DFT results

Within DFT-PBEsol, a single Ru adatom on Cu(100) with Mn in a quarter of its top layer (remark: functionals disagree on its spin; the added element's arrangement is assumed) is found to have a distance to the nearest Cu atom (at the easiest hop's saddle) of 2.28 Å, a height above the clean surface's outermost atom (at the easiest hop's saddle) of 1.46 Å, a Bader charge (at the easiest hop's saddle) of -0.26 e and a magnitude of its Hirshfeld spin moment (at the easiest hop's saddle) of 1.24 μB.